Simulation summary

Formula	Symmetry	System	Theory	Remark	Result
Li₂TlCl₃	-	(010)-cut slab, ~8 Å thick, indexed on the ordered crystal's axes, outermost Tl replaced by In	HISS+SOC	-	calculated Eg 4.33 eV
CoNi₂Te₂	Ibam, #72	-	MACE-MPA-0 (machine-learned potential)	without LO-TO splitting	ω_max(Γ) 286 1/cm
In₄Ga₃P₂As₅	R3m, #160	neutral V_In (site 3 of 4), pure-element reservoirs, 42-atom supercell	GGA-PBEsol	doubtful	E_form 2.52 eV
L12 VRh₃	-	Sb_V, site fraction 1/8	HSE	-	ΔE_sub 0.11 eV
Ba₂AgCuO₄	P4/mmm, #123	-	LDA	-	Debye temperature from elastic wave velocities 407.2 K
(110) Sc₂RuPd surface	P4/mmm, #123	slab thickness = 9.1 Å	LDA (VWN)	-	electronic density of states near the Fermi level (within about 0.2 eV) 0.667 states/eV per atom
(110) Y₄RuPt₃ surface	P4/mmm, #123	slab thickness = 4.8 Å	GGA-PBEsol	-	electronic density of states near the Fermi level (within about 0.2 eV) 0.761 states/eV per atom
Mg₂Fe₃P	R3̄m, #166	neutral V_P, pure-element reservoirs, 24-atom supercell	LDA	not the ground state; doubtful: it includes the strain energy of another functional's geometry	E_form 4.83 eV
Ba3Al2Sn3	P21/m	neutral Sn vacancy (3-fold site), 32-atom cell	r²SCAN	-	calculated energy gap between occupied and unoccupied states 0.000 eV
GaBNP	C2/m, #12	-	HSE06+D3	-	calculated Eg 2.09 eV
Ni5Si	Cmmm	-	r²SCAN	doubtful	ΔEf -0.26 eV atom⁻¹
HfPtPdCu	I4̄m2, #119	neutral Pd_Pt, pure-element reservoirs, 32-atom supercell	r2SCAN+SOC	doubtful: it includes the strain energy of another functional's geometry	E_form 0.55 eV
Co₂Pt	I4₁/amd, #141	-	GGA-PBEsol	-	volume 12.2 Å³ per atom
Mg14YSn	P-6m2	neutral Y-on-Mg antisite (next to 10 Mg and 2 Y), 32-atom cell, from the pure elements	GGA-PBEsol	-	E_form 0.18 eV
LaAu₅Ga₂Sn	P4/mmm, #123	neutral V_Au (8-fold site), supercell size: 36 atoms	HISS	-	electronic density of states near the Fermi level (within about 0.4 eV) 0.319 states/eV per atom
ilmenite-type nickel titanate	-	Hf_Ni, site fraction 1/8	LDA+U	not the ground state	calculated max. energy gap near EF 2.376 eV; calculated energy gap between occupied and unoccupied states 0.000 eV
LaRuSbO₆	P312, #149	-	vdW-DF2	-	calculated energy gap between occupied and unoccupied states 0.000 eV
potassium hexachloroniobate(IV)	P3̄m1, #164	neutral Nbᵢ, supercell size: 27 atoms	r²SCAN	-	electronic density of states near the Fermi level (within about 0.4 eV) 0.562 states/eV per atom
Y₆PtZn₅	Cmmm, #65	-	PET-MAD-S 1.6 (machine-learned potential)	without LO-TO splitting	ω_max(Γ) 175 1/cm
Hf₂CN	I4₁/amd, #141	-	r²SCAN	-	ΔEf -1.60 eV atom⁻¹
(112̄0) plutonium(III) oxysulfide surface	P3̄m1, #164	slab thickness = 7.6 Å	r²SCAN	doubtful: the cell isn't fully relaxed	total magnetic moment per atom 2.00 μ_B/atom
NaGaAs	C2/m, #12	-	PET-OMAD-S (machine-learned potential)	-	ΔEf -0.37 eV atom⁻¹
Co2Pd2Ni5	C2/m	(100) surface, 15.4 Å film	HSE	-	calculated Eg 0.00 eV
Y₂Zr₂N₃	P1̄, #2	-	GGA-PBEsol	-	electronic density of states near the Fermi level (within about 0.4 eV) 0.389 states/eV per atom